Task: estimate the r²SCAN ΔSCF on r²SCAN+rVV10 geometries result for a surface Zn atom (bonded to 2 O and 3 F; 2.5 Å below the adsorbate-free surface's top heavy atom) beside reacted InMe3 (split into C2H6In (on F and O) and CH3 (on Zn)) on fluorinated wurtzite ZnO(101̄0) (F coverage 11.9 nm⁻²) (surface coverage 0.75 nm⁻²) (remark: its lab check passed, but had no case like this; the surface is metastable, as it has a lower form; other products may be lower).
Answer: core-level Zn 2p3/2 binding-energy shift (relative to the substrate's own line) 0.53 eV, initial-state part of the Zn 2p3/2 shift (relative to the substrate's own line) -0.05 eV and final-state (screening) part of the Zn 2p3/2 shift (relative to the substrate's own line) 0.58 eV